DFT results

* a Ge dangling bond (backed by three Ge) with B in place of the Ge near the interface of HfO2 on Ge(001), 0.6 Å into the Ge from interface 2, the lower (001) face of Ge against HfO2: HISS (remark: one site in one model; one charge is only metastable; the same calculation in HSE06 missed its lab check) thermodynamic charge-state transition energy (-1/-2) from the top of the germanium valence band 1.59 eV
* interstitial H near the Ge(110)/GeO2 interface, 2.4 Å into Ge, measured from interface 2, 2 Ge bonds (q = +1), 1 Ge bonds (q = -1): TASK (remark: one site in one model; a metastable level in HSE06; the same calculation in HSE06 missed its lab check) thermodynamic charge-state transition energy (+1/0) from the top of the germanium valence band 0.66 eV, thermodynamic charge-state transition energy (0/-1) from the top of the germanium valence band 0.01 eV